Relaxed structures from a DFT study of these cases:
- H2 adsorbed on a full inhibitor layer of 1,3-dimethylimidazol-2-ylidene (bound by IMe → C5H7N2* + ½ H2; 3.4 per nm²) on bare Cu(111)
- the reaction C5H7N2* + H2 → IMe + H* at a full inhibitor layer of 1,3-dimethylimidazol-2-ylidene (bound by IMe → C5H7N2* + ½ H2; 3.4 per nm²) on bare Cu(111)

They can include metastable forms and reference structures, such as a clean host or a free molecule. Learned potentials proposed many of the starting structures, and made any amorphous part.

A slab (C25Cu108H35N10), relaxed in r2SCAN+rVV10 with the first 54 atoms held:
178
Lattice="13.0813 0 0 -6.5407 11.3288 0 0 0 27.5" pbc="T T F"
Cu 2.907 0 6
Cu 7.267 0 6
Cu 11.628 0 6
Cu 0.727 1.259 6
Cu 5.087 1.259 6
Cu 9.448 1.259 6
Cu -1.454 2.518 6
Cu 2.907 2.518 6
Cu 7.267 2.518 6
Cu 0.727 3.776 6
Cu 5.087 3.776 6
Cu 9.448 3.776 6
Cu -1.454 5.035 6
Cu 2.907 5.035 6
Cu 7.267 5.035 6
Cu -3.634 6.294 6
Cu 0.727 6.294 6
Cu 5.087 6.294 6
Cu -1.454 7.553 6
Cu 2.907 7.553 6
Cu 7.267 7.553 6
Cu -3.634 8.811 6
Cu 0.727 8.811 6
Cu 5.087 8.811 6
Cu -5.814 10.07 6
Cu -1.453 10.07 6
Cu 2.907 10.07 6
Cu 1.454 0 8.055
Cu 5.814 0 8.055
Cu 10.174 0 8.055
Cu -0.727 1.259 8.055
Cu 3.634 1.259 8.055
Cu 7.994 1.259 8.055
Cu 1.454 2.518 8.055
Cu 5.814 2.518 8.055
Cu 10.174 2.518 8.055
Cu -0.727 3.776 8.055
Cu 3.634 3.776 8.055
Cu 7.994 3.776 8.055
Cu -2.907 5.035 8.055
Cu 1.454 5.035 8.055
Cu 5.814 5.035 8.055
Cu -0.727 6.294 8.055
Cu 3.634 6.294 8.055
Cu 7.994 6.294 8.055
Cu -2.907 7.553 8.055
Cu 1.454 7.553 8.055
Cu 5.814 7.553 8.055
Cu -5.087 8.811 8.055
Cu -0.727 8.811 8.055
Cu 3.634 8.811 8.055
Cu -2.907 10.07 8.055
Cu 1.454 10.07 8.055
Cu 5.814 10.07 8.055
Cu 6.525 8.795 10.049
Cu 13.07 0.011 10.093
Cu 2.134 1.238 10.097
Cu 6.548 1.239 10.076
Cu 10.881 1.242 10.086
Cu 4.362 2.524 10.108
Cu 8.721 2.481 10.095
Cu 2.151 3.766 10.108
Cu 6.506 3.768 10.124
Cu 10.891 3.755 10.074
Cu 0.001 5.004 10.088
Cu 8.704 5.061 10.135
Cu -2.203 6.273 10.099
Cu 2.175 6.276 10.068
Cu 6.533 6.282 10.076
Cu 4.362 7.511 10.106
Cu 0.009 7.567 10.099
Cu -2.188 8.795 10.082
Cu -4.361 10.04 10.072
Cu 0.018 10.057 10.134
Cu 4.316 10.051 10.091
Cu -2.183 11.311 10.061
Cu 0.011 2.5 10.159
Cu 4.377 5.016 10.159
Cu -4.329 7.539 10.153
Cu 2.153 8.827 10.197
Cu 2.178 11.317 10.221
Cu 7.243 10.028 12.03
Cu 2.889 0.005 12.059
Cu 5.057 1.207 12.067
Cu 2.854 2.471 12.065
Cu 7.259 2.537 12.073
Cu 11.601 2.522 12.088
Cu 9.427 3.795 12.072
Cu -1.464 5.009 12.077
Cu 2.894 5.017 12.109
Cu 7.236 5.031 12.128
Cu 0.737 6.272 12.061
Cu -1.458 7.506 12.058
Cu 2.916 7.474 12.085
Cu 7.276 7.582 12.055
Cu 5.094 8.784 12.068
Cu -1.483 10.044 12.067
Cu 5.075 11.295 12.063
Cu 7.222 0.043 12.214
Cu -3.627 8.874 12.226
Cu 0.688 1.167 12.33
Cu 9.49 1.296 12.251
Cu 5.002 3.665 12.341
Cu 0.708 3.772 12.286
Cu 5.151 6.294 12.258
Cu 2.949 9.993 12.332
Cu -3.615 6.296 12.373
Cu 0.667 8.769 12.354
C 6.708 0.265 14.128
H 7.193 5.648 14.11
C 6.135 5.957 14.057
C 9.916 1.375 14.203
C -3.269 9.143 14.175
C 0.2 9.085 14.246
H 7.169 9.913 14.222
H 5.76 0.781 14.313
C 0.421 1.262 14.265
H 3.381 1.67 14.285
C 0.572 3.765 14.276
C 4.838 3.871 14.282
C -3.544 6.656 14.307
H 2.549 7.58 14.327
C 3.217 10.202 14.257
H 9.915 4.044 14.37
H 0.633 6.454 14.387
H -2.25 9.473 14.399
H 10.857 1.859 14.489
H 7.479 0.864 14.618
H 9.11 1.972 14.637
H -0.267 4.385 14.604
H 6.117 6.915 14.589
H -3.928 9.89 14.623
H 1.49 4.197 14.696
N 5.385 4.984 14.839
N 0.088 10.313 14.83
N 9.883 0.078 14.876
N 0.376 2.461 14.906
N -3.472 7.885 14.893
H -1.041 6.432 14.952
H 4.192 7.483 14.958
H 5.6 9.955 15.027
C 6.647 10.241 15.126
H 8.344 4.023 15.195
C -0.033 6.779 15.19
C 3.192 7.866 15.164
N 0.235 0.347 15.271
C 3.623 1.922 15.322
C 9.382 4.359 15.273
N 0.004 8.218 15.288
N 3.208 9.304 15.294
N 4.315 3.194 15.352
N 9.466 5.797 15.372
H 4.252 1.131 15.737
H 2.702 1.992 15.9
H 7.089 9.748 15.994
H 9.852 3.909 16.148
H 0.298 6.346 16.135
H 2.808 7.427 16.086
C 5.215 5.006 16.204
C -0.16 10.208 16.178
C 3.394 11.267 16.245
C 0.159 2.302 16.257
C -3.522 7.791 16.265
C 0.068 0.97 16.489
C 4.532 3.879 16.529
C -0.216 8.887 16.471
C 3.315 9.941 16.511
C -3.62 6.473 16.571
H 5.591 5.811 16.813
H -0.251 11.079 16.805
H 10.018 0.791 16.897
H 0.103 3.145 16.924
H -3.454 8.663 16.893
H -0.11 0.413 17.393
H -0.392 8.367 17.397
H 3.305 9.399 17.441
H 4.175 3.512 17.476
H 9.393 5.962 17.517

A slab (C25Cu108H37N10), relaxed in r2SCAN+rVV10 with the first 54 atoms held:
180
Lattice="13.0813 0 0 -6.5407 11.3288 0 0 0 27.5" pbc="T T F"
Cu 2.907 0 6
Cu 7.267 0 6
Cu 11.628 0 6
Cu 0.727 1.259 6
Cu 5.087 1.259 6
Cu 9.448 1.259 6
Cu -1.454 2.518 6
Cu 2.907 2.518 6
Cu 7.267 2.518 6
Cu 0.727 3.776 6
Cu 5.087 3.776 6
Cu 9.448 3.776 6
Cu -1.454 5.035 6
Cu 2.907 5.035 6
Cu 7.267 5.035 6
Cu -3.634 6.294 6
Cu 0.727 6.294 6
Cu 5.087 6.294 6
Cu -1.454 7.553 6
Cu 2.907 7.553 6
Cu 7.267 7.553 6
Cu -3.634 8.811 6
Cu 0.727 8.811 6
Cu 5.087 8.811 6
Cu -5.814 10.07 6
Cu -1.453 10.07 6
Cu 2.907 10.07 6
Cu 1.454 0 8.055
Cu 5.814 0 8.055
Cu 10.174 0 8.055
Cu -0.727 1.259 8.055
Cu 3.634 1.259 8.055
Cu 7.994 1.259 8.055
Cu 1.454 2.518 8.055
Cu 5.814 2.518 8.055
Cu 10.174 2.518 8.055
Cu -0.727 3.776 8.055
Cu 3.634 3.776 8.055
Cu 7.994 3.776 8.055
Cu -2.907 5.035 8.055
Cu 1.454 5.035 8.055
Cu 5.814 5.035 8.055
Cu -0.727 6.294 8.055
Cu 3.634 6.294 8.055
Cu 7.994 6.294 8.055
Cu -2.907 7.553 8.055
Cu 1.454 7.553 8.055
Cu 5.814 7.553 8.055
Cu -5.087 8.811 8.055
Cu -0.727 8.811 8.055
Cu 3.634 8.811 8.055
Cu -2.907 10.07 8.055
Cu 1.454 10.07 8.055
Cu 5.814 10.07 8.055
Cu 6.525 8.794 10.049
Cu 13.071 0.011 10.094
Cu 2.134 1.239 10.097
Cu 6.548 1.239 10.076
Cu 10.882 1.241 10.086
Cu 4.362 2.525 10.109
Cu 8.721 2.481 10.095
Cu 2.151 3.766 10.107
Cu 6.505 3.767 10.123
Cu 10.891 3.755 10.074
Cu 0.001 5.005 10.087
Cu 8.705 5.06 10.133
Cu -2.204 6.273 10.099
Cu 2.175 6.277 10.069
Cu 6.532 6.281 10.078
Cu 4.361 7.512 10.107
Cu 0.008 7.567 10.098
Cu -2.188 8.796 10.081
Cu -4.361 10.041 10.069
Cu 4.316 10.05 10.093
Cu 0.018 10.058 10.134
Cu -2.182 11.312 10.061
Cu 0.011 2.5 10.159
Cu 4.377 5.016 10.161
Cu -4.33 7.539 10.151
Cu 2.152 8.828 10.198
Cu 2.178 11.317 10.222
Cu 7.245 10.028 12.028
Cu 2.89 0.005 12.056
Cu 5.059 1.208 12.068
Cu 2.854 2.472 12.065
Cu 7.259 2.539 12.073
Cu 11.602 2.522 12.088
Cu 9.428 3.794 12.073
Cu -1.465 5.01 12.077
Cu 2.893 5.019 12.11
Cu 7.236 5.029 12.123
Cu 0.736 6.275 12.061
Cu -1.461 7.506 12.057
Cu 2.913 7.476 12.085
Cu 7.275 7.579 12.056
Cu 5.096 8.784 12.072
Cu -1.483 10.044 12.068
Cu 5.076 11.295 12.064
Cu 7.225 0.044 12.212
Cu -3.627 8.873 12.217
Cu 0.688 1.168 12.338
Cu 9.492 1.295 12.251
Cu 5.003 3.667 12.342
Cu 0.709 3.773 12.282
Cu 5.149 6.295 12.265
Cu 2.95 9.992 12.336
Cu -3.62 6.294 12.371
Cu 0.665 8.772 12.353
C 6.709 0.272 14.126
H 7.151 5.687 14.133
C 6.089 5.977 14.078
C 9.924 1.372 14.203
C -3.31 9.15 14.17
C 0.179 9.092 14.24
H 6.944 9.942 14.172
H 5.771 0.805 14.312
C 0.414 1.27 14.276
H 3.393 1.642 14.27
C 0.581 3.773 14.272
C 4.821 3.866 14.283
C -3.57 6.661 14.302
H 2.551 7.585 14.316
C 3.214 10.2 14.264
H 9.983 4.041 14.418
H 0.632 6.46 14.404
H -2.305 9.502 14.417
H 10.868 1.85 14.487
H 7.49 0.856 14.618
H 9.122 1.975 14.637
H -0.253 4.399 14.598
H 6.046 6.931 14.615
H -4 9.885 14.589
H 1.502 4.201 14.689
N 5.35 4.985 14.849
N 0.066 10.319 14.824
N 9.88 0.077 14.879
N 0.375 2.473 14.908
H -1.065 6.438 14.896
N -3.506 7.891 14.888
H 4.156 7.47 15.04
H 8.339 4.029 15.08
C -0.068 6.785 15.178
C 3.152 7.868 15.185
C 6.639 10.256 15.174
N 0.213 0.365 15.289
C 3.622 1.899 15.309
N 4.299 3.179 15.346
C 9.364 4.363 15.262
N -0.034 8.225 15.278
N 3.18 9.307 15.304
H 5.606 9.944 15.329
N 9.438 5.801 15.366
H 4.255 1.115 15.733
H 2.694 1.959 15.877
H 7.279 9.773 15.914
H 0.222 6.353 16.137
H 2.712 7.442 16.088
H 9.741 3.917 16.183
C 5.169 4.999 16.212
C -0.199 10.214 16.17
C 3.365 11.274 16.25
C 0.152 2.328 16.259
C -3.561 7.796 16.26
C 0.05 0.999 16.502
C 4.498 3.862 16.527
C -0.266 8.893 16.46
C 3.27 9.95 16.52
C -3.653 6.477 16.566
H 5.526 5.806 16.827
H -0.294 11.084 16.797
H 9.983 0.8 16.899
H 0.096 3.177 16.918
H -3.498 8.668 16.889
H -0.134 0.449 17.409
H -0.459 8.371 17.382
H 4.137 3.487 17.47
H 9.36 5.966 17.511
H 3.234 9.413 17.453
H 6.618 7.915 17.584
H 5.969 8.213 17.794

A slab (C25Cu108H37N10), relaxed in r2SCAN+rVV10 with the first 54 atoms held:
180
Lattice="13.0813 0 0 -6.5407 11.3288 0 0 0 27.5" pbc="T T F"
Cu 2.907 0 6
Cu 7.267 0 6
Cu 11.628 0 6
Cu 0.727 1.259 6
Cu 5.087 1.259 6
Cu 9.448 1.259 6
Cu -1.454 2.518 6
Cu 2.907 2.518 6
Cu 7.267 2.518 6
Cu 0.727 3.776 6
Cu 5.087 3.776 6
Cu 9.448 3.776 6
Cu -1.454 5.035 6
Cu 2.907 5.035 6
Cu 7.267 5.035 6
Cu -3.634 6.294 6
Cu 0.727 6.294 6
Cu 5.087 6.294 6
Cu -1.454 7.553 6
Cu 2.907 7.553 6
Cu 7.267 7.553 6
Cu -3.634 8.811 6
Cu 0.727 8.811 6
Cu 5.087 8.811 6
Cu -5.814 10.07 6
Cu -1.453 10.07 6
Cu 2.907 10.07 6
Cu 1.454 0 8.055
Cu 5.814 0 8.055
Cu 10.174 0 8.055
Cu -0.727 1.259 8.055
Cu 3.634 1.259 8.055
Cu 7.994 1.259 8.055
Cu 1.454 2.518 8.055
Cu 5.814 2.518 8.055
Cu 10.174 2.518 8.055
Cu -0.727 3.776 8.055
Cu 3.634 3.776 8.055
Cu 7.994 3.776 8.055
Cu -2.907 5.035 8.055
Cu 1.454 5.035 8.055
Cu 5.814 5.035 8.055
Cu -0.727 6.294 8.055
Cu 3.634 6.294 8.055
Cu 7.994 6.294 8.055
Cu -2.907 7.553 8.055
Cu 1.454 7.553 8.055
Cu 5.814 7.553 8.055
Cu -5.087 8.811 8.055
Cu -0.727 8.811 8.055
Cu 3.634 8.811 8.055
Cu -2.907 10.07 8.055
Cu 1.454 10.07 8.055
Cu 5.814 10.07 8.055
Cu 6.525 8.794 10.049
Cu 13.07 0.011 10.093
Cu 2.134 1.239 10.097
Cu 6.548 1.239 10.076
Cu 10.882 1.241 10.086
Cu 4.361 2.524 10.107
Cu 8.721 2.481 10.095
Cu 2.151 3.766 10.107
Cu 6.505 3.767 10.123
Cu 10.89 3.755 10.074
Cu 0.001 5.005 10.087
Cu 8.704 5.061 10.134
Cu -2.204 6.273 10.099
Cu 2.175 6.277 10.069
Cu 6.532 6.281 10.078
Cu 4.362 7.511 10.108
Cu 0.008 7.567 10.099
Cu -2.188 8.795 10.081
Cu -4.361 10.04 10.07
Cu 0.018 10.057 10.134
Cu 4.317 10.05 10.092
Cu -2.183 11.311 10.06
Cu 0.011 2.501 10.159
Cu 4.377 5.016 10.161
Cu -4.33 7.539 10.152
Cu 2.152 8.827 10.197
Cu 2.178 11.317 10.221
Cu 7.244 10.028 12.028
Cu 2.889 0.004 12.057
Cu 5.057 1.206 12.067
Cu 2.854 2.472 12.064
Cu 7.259 2.537 12.073
Cu 11.601 2.523 12.088
Cu 9.427 3.794 12.071
Cu -1.465 5.01 12.077
Cu 2.893 5.018 12.109
Cu 7.236 5.029 12.126
Cu 0.736 6.274 12.061
Cu -1.46 7.507 12.058
Cu 2.914 7.475 12.086
Cu 7.275 7.58 12.056
Cu 5.095 8.784 12.071
Cu -1.484 10.044 12.068
Cu 5.076 11.295 12.064
Cu 7.224 0.044 12.212
Cu -3.627 8.873 12.221
Cu 0.689 1.169 12.335
Cu 9.491 1.295 12.251
Cu 5.003 3.664 12.34
Cu 0.708 3.774 12.283
Cu 5.149 6.294 12.265
Cu 2.951 9.992 12.333
Cu -3.619 6.294 12.371
Cu 0.665 8.772 12.354
C 6.711 0.27 14.126
H 7.164 5.654 14.124
C 6.106 5.959 14.073
C 9.923 1.372 14.203
C -3.295 9.145 14.172
C 0.188 9.09 14.244
H 7.04 9.938 14.185
H 5.77 0.798 14.313
C 0.417 1.27 14.271
H 3.39 1.639 14.271
C 0.577 3.773 14.273
C 4.825 3.859 14.281
C -3.559 6.657 14.303
H 2.528 7.579 14.335
C 3.22 10.199 14.259
H 9.952 4.041 14.389
H 0.623 6.459 14.391
H -2.284 9.489 14.411
H 10.866 1.851 14.487
H 7.489 0.858 14.617
H 9.12 1.973 14.639
H -0.257 4.398 14.601
H 6.08 6.912 14.612
H -3.973 9.884 14.603
H 1.498 4.201 14.691
N 5.357 4.976 14.845
N 0.075 10.318 14.827
N 9.883 0.076 14.877
N 0.374 2.472 14.906
H -1.058 6.436 14.935
N -3.493 7.886 14.89
H 4.172 7.478 14.965
H 8.343 4.021 15.136
C -0.054 6.784 15.186
C 3.174 7.865 15.17
H 5.606 9.941 15.217
C 6.648 10.253 15.156
N 0.219 0.362 15.282
C 3.619 1.897 15.31
N 4.299 3.175 15.345
C 9.376 4.358 15.264
N -0.017 8.223 15.284
N 3.195 9.304 15.297
N 9.452 5.796 15.367
H 4.25 1.112 15.734
H 2.691 1.96 15.877
H 7.224 9.771 15.948
H 0.266 6.351 16.135
H 2.789 7.43 16.094
H 9.802 3.911 16.163
C 5.173 4.995 16.208
C -0.183 10.214 16.174
C 3.375 11.269 16.247
C 0.148 2.322 16.256
C -3.543 7.79 16.262
C 0.05 0.992 16.495
C 4.498 3.861 16.524
C -0.245 8.893 16.466
C 3.288 9.944 16.514
C -3.635 6.472 16.567
H 5.533 5.802 16.822
H -0.276 11.084 16.8
H 9.993 0.793 16.898
H 0.089 3.17 16.918
H -3.476 8.661 16.891
H -0.135 0.44 17.401
H -0.432 8.372 17.39
H 3.262 9.405 17.446
H 4.133 3.489 17.467
H 9.383 5.959 17.512
H 6.72 7.865 17.614
H 6.108 8.114 17.957

A slab (C25Cu108H35N10), relaxed in r2SCAN+rVV10 with the first 54 atoms held:
178
Lattice="13.0813 0 0 -6.5407 11.3288 0 0 0 27.5" pbc="T T F"
Cu 2.907 0 6
Cu 7.267 0 6
Cu 11.628 0 6
Cu 0.727 1.259 6
Cu 5.087 1.259 6
Cu 9.448 1.259 6
Cu -1.454 2.518 6
Cu 2.907 2.518 6
Cu 7.267 2.518 6
Cu 0.727 3.776 6
Cu 5.087 3.776 6
Cu 9.448 3.776 6
Cu -1.454 5.035 6
Cu 2.907 5.035 6
Cu 7.267 5.035 6
Cu -3.634 6.294 6
Cu 0.727 6.294 6
Cu 5.087 6.294 6
Cu -1.454 7.553 6
Cu 2.907 7.553 6
Cu 7.267 7.553 6
Cu -3.634 8.811 6
Cu 0.727 8.811 6
Cu 5.087 8.811 6
Cu -5.814 10.07 6
Cu -1.453 10.07 6
Cu 2.907 10.07 6
Cu 1.454 0 8.055
Cu 5.814 0 8.055
Cu 10.174 0 8.055
Cu -0.727 1.259 8.055
Cu 3.634 1.259 8.055
Cu 7.994 1.259 8.055
Cu 1.454 2.518 8.055
Cu 5.814 2.518 8.055
Cu 10.174 2.518 8.055
Cu -0.727 3.776 8.055
Cu 3.634 3.776 8.055
Cu 7.994 3.776 8.055
Cu -2.907 5.035 8.055
Cu 1.454 5.035 8.055
Cu 5.814 5.035 8.055
Cu -0.727 6.294 8.055
Cu 3.634 6.294 8.055
Cu 7.994 6.294 8.055
Cu -2.907 7.553 8.055
Cu 1.454 7.553 8.055
Cu 5.814 7.553 8.055
Cu -5.087 8.811 8.055
Cu -0.727 8.811 8.055
Cu 3.634 8.811 8.055
Cu -2.907 10.07 8.055
Cu 1.454 10.07 8.055
Cu 5.814 10.07 8.055
Cu 6.526 8.794 10.049
Cu 13.071 0.011 10.093
Cu 2.135 1.238 10.097
Cu 6.548 1.239 10.077
Cu 10.882 1.241 10.086
Cu 4.362 2.525 10.109
Cu 8.721 2.481 10.096
Cu 2.151 3.766 10.108
Cu 6.506 3.767 10.123
Cu 10.891 3.755 10.074
Cu 0.001 5.004 10.087
Cu 8.706 5.06 10.133
Cu -2.202 6.273 10.099
Cu 2.175 6.276 10.068
Cu 6.533 6.282 10.077
Cu 4.362 7.512 10.106
Cu 0.009 7.567 10.099
Cu -2.188 8.796 10.082
Cu -4.36 10.04 10.072
Cu 0.018 10.057 10.135
Cu 4.316 10.05 10.091
Cu -2.182 11.312 10.061
Cu 0.012 2.5 10.159
Cu 4.378 5.017 10.161
Cu -4.329 7.539 10.153
Cu 2.152 8.827 10.196
Cu 2.177 11.317 10.221
Cu 7.244 10.028 12.03
Cu 2.89 0.005 12.059
Cu 5.058 1.209 12.068
Cu 2.856 2.472 12.065
Cu 7.259 2.537 12.075
Cu 11.602 2.522 12.087
Cu 9.428 3.793 12.073
Cu -1.464 5.009 12.078
Cu 2.893 5.018 12.11
Cu 7.238 5.029 12.123
Cu 0.736 6.272 12.06
Cu -1.46 7.507 12.058
Cu 2.914 7.475 12.084
Cu 7.276 7.58 12.056
Cu 5.094 8.785 12.069
Cu -1.483 10.046 12.067
Cu 5.076 11.295 12.063
Cu 7.223 0.042 12.216
Cu -3.627 8.874 12.226
Cu 0.69 1.167 12.33
Cu 9.491 1.294 12.252
Cu 5.004 3.669 12.343
Cu 0.708 3.771 12.286
Cu 5.151 6.297 12.26
Cu 2.948 9.991 12.33
Cu -3.618 6.293 12.369
Cu 0.665 8.768 12.354
C 6.716 0.257 14.133
H 7.168 5.683 14.119
C 6.108 5.98 14.069
C 9.923 1.367 14.204
C -3.276 9.139 14.177
C 0.194 9.078 14.247
H 7.149 9.911 14.212
H 5.773 0.782 14.32
C 0.425 1.256 14.265
H 3.402 1.658 14.28
C 0.576 3.759 14.277
C 4.832 3.878 14.284
C -3.556 6.652 14.3
H 2.516 7.578 14.329
C 3.214 10.195 14.255
H 10.006 4.023 14.428
H 0.608 6.447 14.375
H -2.259 9.468 14.405
H 10.866 1.847 14.489
H 7.492 0.848 14.625
H 9.119 1.966 14.64
H -0.261 4.379 14.608
H 6.079 6.935 14.606
H -3.937 9.885 14.623
H 1.495 4.19 14.696
N 5.366 4.996 14.845
N 0.084 10.304 14.832
N 9.885 0.07 14.875
N 0.378 2.455 14.906
H 4.167 7.47 14.937
N -3.482 7.879 14.891
H 8.34 4.027 15.031
H -1.059 6.423 14.959
H 5.602 9.943 15.059
C 6.65 10.235 15.129
C -0.049 6.77 15.187
C 3.173 7.858 15.157
N 0.234 0.341 15.272
C 3.631 1.917 15.318
C 9.362 4.351 15.251
N -0.011 8.21 15.285
N 3.199 9.297 15.29
N 4.311 3.195 15.351
N 9.447 5.788 15.361
H 4.263 1.133 15.743
H 2.703 1.98 15.886
H 7.118 9.744 15.984
H 0.294 6.335 16.127
H 2.799 7.419 16.084
H 9.701 3.9 16.184
C 5.189 5.015 16.209
C -0.17 10.198 16.18
C 3.392 11.257 16.245
C 0.156 2.297 16.256
C -3.535 7.779 16.263
C 0.065 0.965 16.488
C 4.515 3.882 16.53
C -0.233 8.877 16.47
C 3.307 9.932 16.508
C -3.638 6.461 16.563
H 5.555 5.822 16.82
H -0.26 11.068 16.808
H 10.019 0.78 16.897
H 0.096 3.141 16.923
H -3.468 8.649 16.894
H -0.117 0.408 17.392
H -0.418 8.355 17.393
H 3.294 9.389 17.439
H 4.155 3.511 17.474
H 9.371 5.946 17.507

A slab (C20Cu108H29N8), relaxed in r2SCAN+rVV10 with the first 54 atoms held:
165
Lattice="13.0813 0 0 -6.5407 11.3288 0 0 0 27.5" pbc="T T F"
Cu 2.907 0 6
Cu 7.267 0 6
Cu 11.628 0 6
Cu 0.727 1.259 6
Cu 5.087 1.259 6
Cu 9.448 1.259 6
Cu -1.454 2.518 6
Cu 2.907 2.518 6
Cu 7.267 2.518 6
Cu 0.727 3.776 6
Cu 5.087 3.776 6
Cu 9.448 3.776 6
Cu -1.454 5.035 6
Cu 2.907 5.035 6
Cu 7.267 5.035 6
Cu -3.634 6.294 6
Cu 0.727 6.294 6
Cu 5.087 6.294 6
Cu -1.454 7.553 6
Cu 2.907 7.553 6
Cu 7.267 7.553 6
Cu -3.634 8.811 6
Cu 0.727 8.811 6
Cu 5.087 8.811 6
Cu -5.814 10.07 6
Cu -1.453 10.07 6
Cu 2.907 10.07 6
Cu 1.454 0 8.055
Cu 5.814 0 8.055
Cu 10.174 0 8.055
Cu -0.727 1.259 8.055
Cu 3.634 1.259 8.055
Cu 7.994 1.259 8.055
Cu 1.454 2.518 8.055
Cu 5.814 2.518 8.055
Cu 10.174 2.518 8.055
Cu -0.727 3.776 8.055
Cu 3.634 3.776 8.055
Cu 7.994 3.776 8.055
Cu -2.907 5.035 8.055
Cu 1.454 5.035 8.055
Cu 5.814 5.035 8.055
Cu -0.727 6.294 8.055
Cu 3.634 6.294 8.055
Cu 7.994 6.294 8.055
Cu -2.907 7.553 8.055
Cu 1.454 7.553 8.055
Cu 5.814 7.553 8.055
Cu -5.087 8.811 8.055
Cu -0.727 8.811 8.055
Cu 3.634 8.811 8.055
Cu -2.907 10.07 8.055
Cu 1.454 10.07 8.055
Cu 5.814 10.07 8.055
Cu 6.537 8.791 10.041
Cu 2.139 1.247 10.123
Cu 6.547 1.237 10.083
Cu 10.889 1.239 10.085
Cu 4.352 2.503 10.092
Cu 8.722 2.48 10.099
Cu 2.146 3.757 10.11
Cu 6.535 3.761 10.073
Cu 10.896 3.753 10.079
Cu -0.003 5.006 10.083
Cu 4.349 5.014 10.079
Cu 8.72 5.059 10.12
Cu -2.208 6.279 10.103
Cu 2.167 6.276 10.066
Cu 6.538 6.287 10.087
Cu 4.351 7.542 10.081
Cu 0.005 7.571 10.103
Cu -2.187 8.803 10.079
Cu -4.369 10.046 10.099
Cu 4.336 10.044 10.111
Cu 0.019 10.061 10.137
Cu -6.538 11.324 10.126
Cu -2.181 11.319 10.078
Cu 0.009 2.495 10.16
Cu -4.348 7.55 10.185
Cu 2.153 8.833 10.193
Cu 2.182 11.316 10.219
Cu 2.893 0.016 12.09
Cu 5.057 1.266 12.117
Cu 2.912 2.504 12.119
Cu 11.615 2.521 12.101
Cu 7.252 2.555 12.08
Cu 5.073 3.759 12.135
Cu 9.438 3.791 12.075
Cu -1.471 5.016 12.083
Cu 2.911 5.011 12.109
Cu 7.235 5.01 12.111
Cu 5.065 6.229 12.116
Cu 0.733 6.278 12.057
Cu -1.467 7.509 12.062
Cu 2.901 7.479 12.08
Cu 5.092 8.735 12.116
Cu 7.24 9.985 12.094
Cu -1.473 10.071 12.071
Cu 5.076 11.309 12.075
Cu 7.218 0.062 12.217
Cu 9.49 1.301 12.248
Cu 7.234 7.488 12.16
Cu -3.594 8.878 12.216
Cu 0.724 3.779 12.257
Cu 2.958 9.996 12.322
Cu 0.709 1.173 12.359
Cu 9.434 6.286 12.367
Cu 0.669 8.783 12.353
H 6.488 8.681 13.065
C 6.681 0.292 14.13
C 9.941 1.377 14.194
C 0.64 3.849 14.241
C -3.174 9.133 14.155
C 3.303 10.197 14.238
H 5.717 0.776 14.341
C 0.523 1.347 14.305
C -3.657 6.68 14.284
H 2.706 7.546 14.334
C 0.258 9.112 14.254
H 0.673 6.489 14.364
H -2.129 9.364 14.371
H -5.668 10.004 14.422
H 10.871 1.884 14.478
H 9.806 4.003 14.541
H 7.441 0.917 14.605
H 9.123 1.951 14.638
H 1.542 4.335 14.628
H -0.223 4.44 14.558
H -3.75 9.941 14.611
H 8.065 4.178 14.81
N 0.121 10.338 14.833
N 9.949 0.075 14.859
N 0.513 2.562 14.912
H 4.385 7.501 14.885
N -3.491 7.899 14.869
H -0.982 6.467 14.997
H 5.755 10.072 15.004
C 3.382 7.855 15.138
C 9.053 4.407 15.222
C 0.038 6.807 15.195
C 6.78 10.361 15.231
N 0.363 0.467 15.342
N 9.247 5.832 15.34
N 0.086 8.245 15.298
N 3.354 9.295 15.269
H 0.404 6.366 16.123
H 3.053 7.409 16.077
H 9.167 3.952 16.206
C -3.576 7.81 16.24
H 7.097 9.899 16.167
C -0.122 10.233 16.183
C 3.505 11.26 16.225
C 0.35 2.446 16.273
C 0.252 1.124 16.547
C 9.284 6.506 16.54
C -0.148 8.912 16.48
C 3.475 9.931 16.485
H -0.249 11.104 16.802
H 10.129 0.782 16.878
H 0.331 3.308 16.917
H -3.453 8.674 16.87
H -0.313 8.39 17.407
H 3.519 9.386 17.412
H 0.115 0.594 17.474
H 9.149 6.004 17.483
